First-principles data

We ran r²SCAN+rVV10 on orthorhombic Co2Si(100) on orthorhombic Ni2Si(100) and found that its interfacial work of separation is 5.95 J m-2, its minimum distance across the interface d_min is 2.25 Å and its contact potential difference Φ(Co2Si) − Φ(Ni2Si) is -0.612 eV. We ran r²SCAN+rVV10 with HSE06 band edges on cubic Ti3InN(100) on a rhombohedral CuAlO2(01-12) substrate (remark: this method failed a lab check: a barrier's change between two metals on one substrate) and found that its Schottky barrier to the conduction band is 1.06 eV and its Schottky barrier to the valence band is 2.43 eV. When cubic ScPd3(111) on a rhombohedral NaBiO3(0001) substrate is calculated with r²SCAN+rVV10 with HSE06 band edges (remark: this method failed a lab check: a barrier's change between two metals on one substrate), the Schottky barrier to the conduction band is -0.875 eV and the Schottky barrier to the valence band is 3.51 eV. We ran DFT (r2SCAN) on a stack with a mixed oxide of actinium (50%) and zirconium (50%) between amorphous SiO2 and amorphous HfO2 (remark: a learned potential made the glass) and found that its ΔV_T is -0.488 V, its Δt (thickness added to the stack) is 2.98 Å and its formation energy per cation from the crystalline oxide is -0.223 eV. When monoclinic HfS3(001) grown on cubic GaSb(110) is calculated with r²SCAN+rVV10 with HSE06 band edges, the valence band step from GaSb to HfS3 is -1.74 eV and the conduction band step from GaSb to HfS3 is -0.421 eV. We ran r²SCAN+rVV10 on cubic CoSi2(111) on cubic RbAu(110) and found that its minimum distance across the interface d_min is 2.48 Å and its dipole-induced potential shift at the interface is 2.37 eV. We ran r²SCAN+rVV10 with HSE06 band edges on trigonal CaI2(0001) grown on tetragonal BaTiO3(210) and found that its valence band step from BaTiO3 to CaI2 is -0.868 eV and its conduction band step from BaTiO3 to CaI2 is 0.127 eV. We ran r²SCAN+rVV10 on Pm-3m MgAg(100) on P42/nmc ZrO2(001) and found that its minimum distance across the interface d_min is 2.01 Å and its dipole-induced potential shift at the interface is -0.351 eV. We ran r²SCAN+rVV10 with HSE06 band edges on tetragonal HgCdTe2(001) [zincblende (100)] grown on orthorhombic BaTiO3(100) and found that its valence band step from BaTiO3 to HgCdTe2 is 2.68 eV and its conduction band step from BaTiO3 to HgCdTe2 is -0.402 eV. When P3121 GeO2(10-10) on Pmc21 InGaN2(010) [wurtzite (10-10)] is calculated with r²SCAN+rVV10 with HSE06 band edges, the valence band step from InGaN2 to GeO2 is -2.39 eV and the conduction band step from InGaN2 to GeO2 is 1.44 eV. When the AlAsSb (Sb fraction 0.9375)/AlGaSb (Al fraction 0.8125) heterojunction on GaSb(001) is calculated with HSE06 with spin–orbit coupling, the conduction band step from AlAs0.0625Sb0.9375 to Al0.8125Ga0.1875Sb is -0.00253 eV, the valence band step from Al0.8125Ga0.1875Sb to AlAs0.0625Sb0.9375 is -0.128 eV, the calculated energy gap of AlAs0.0625Sb0.9375 is 1.50 eV and the calculated energy gap of Al0.8125Ga0.1875Sb is 1.37 eV. We ran r²SCAN+rVV10 with HSE06 band edges on tetragonal ZnP2(001) grown on monoclinic TaON(100) and found that its valence band step from TaON to ZnP2 is 1.82 eV and its conduction band step from TaON to ZnP2 is 0.871 eV.